Calculated properties

cubic yttrium oxide, Al-Al pair (AlY–AlY), charge +1, spin 1/2, on the Y site with 6 O at a mean 2.28 Å and the Y site with 6 O at a mean 2.28 Å, about C1 symmetry, nucleus: Y with 6 O at 2.21 to 2.50 Å, 2.5 Å from the atom with the most spin, mean of 2 alike
functional: r²SCAN on HSE06 geometries
remark: a lower, rearranged state exists; the isotropic part lacks core polarization
A_iso(⁸⁹Y): 5.11 MHz
⁸⁹Y dipolar hyperfine coupling constant T (A∥ = A_iso + 2T): 0.27 MHz